{"formula": "cyclo[CH2CH2CH2CHCH] adsorbed on Si/Ti-terminated C54-TiSi2(131) (axes a < b < c)", "xc": "rev-vdW-DF2", "shortest bond from adsorbate C to surface Si [Å]": 1.94, "shortest bond from adsorbate C to surface Ti [Å]": 2.59, "shortest bond from adsorbate H to surface Ti [Å]": 2.13, "longest C-C bond length within the adsorbate [Å]": 1.55}